tetragonal Au2CdSiTe4 (I-42m) / TASK / hole mass (harmonic mean over directions) 0.082 m_e